Crystal, Symmetry, Case, Method, Remark, Top optical phonon [cm⁻¹]
Cs2TeS2, "Cmc21, #36", -, DFT-HSE06, without LO-TO splitting, 361
BaScSe2, R-3m, -, DFT-r2SCAN, without LO-TO splitting, 219
AuInTe4, "C2/m, #12", -, DFT-HSE06, without LO-TO splitting, 184
La2ZrN3, "P-3m1, #164", -, DFT-PBEsol, without LO-TO splitting, 487
YTi2Al4, "I4/mmm, #139", -, DFT-PBEsol, without LO-TO splitting, 357
Ga3AlP2As2, "R3m, #160", +2% (11-20) biaxial strain, DFT-r2SCAN, without LO-TO splitting, 419
Y3Bi5O4, "C2, #5", -, DFT-PBEsol, without LO-TO splitting, 663
Ce2O2Te, "P-3m1, #164", -, MACE-MPA-0 (machine-learned potential), without LO-TO splitting, 330